Simulation summary

With PBEsol, we obtain for Ga5P4As [R3m] (remark: doubtful) an electron effective mass of 0.32 m₀.